hybrid DFT (HSE06) gives a defect pair of scandium on the silicon site and a carbon self-interstitial in 4H-SiC (ground-state configuration in each charge state) (remark: not checked against measurements) a defect relaxation volume for q = 0 of 19.4 Å^3, a strain derivative of the formation energy in charge state 0 under tensile biaxial strain in the (001) plane of -717 meV/%, a lowest slope of formation energy vs. tensile strain among defect orientations, uniaxial stress along [100], charge 0 of -331 meV/% and a strain derivative of the defect formation energy for uniaxial stress along [100] (tensile strain positive), charge state 0, maximum over defect orientations of -189 meV/%.

DFT (r2SCAN) gives zinc in an interstitial position in θ-Al₂O₃ (minimum-energy geometry along the jump path) (remark: a rival form or path lies close; not checked against measurements) a defect relaxation volume for q = 0 of 17.6 Å^3.

DD-r2SCAN predicts that a defect pair of arsenic on the nitrogen site and cadmium on the gallium site in GaN (ground-state configuration in each charge state) (remark: not checked against measurements) has a defect relaxation volume for q = 0 of 23.4 Å^3, a strain derivative of the formation energy in charge state 0 under tensile biaxial strain in the (001) plane of -413 meV/%, a lowest slope of formation energy vs. tensile strain among defect orientations, uniaxial stress along [100], charge 0 of -201 meV/% and a strain derivative of the defect formation energy for uniaxial stress along [100] (tensile strain positive), charge state 0, maximum over defect orientations of -108 meV/%.

DD-r2SCAN gives palladium on the zinc site in ZnO (ground-state configuration in each charge state) (remark: not checked against measurements) a defect relaxation volume for q = 0 of 5.3 Å^3, a strain derivative of the formation energy in charge state 0 under tensile biaxial strain in the (001) plane of -95 meV/%, a lowest slope of formation energy vs. tensile strain among defect orientations, uniaxial stress along [100], charge 0 of -58 meV/% and a strain derivative of the defect formation energy for uniaxial stress along [100] (tensile strain positive), charge state 0, maximum over defect orientations of -10 meV/%.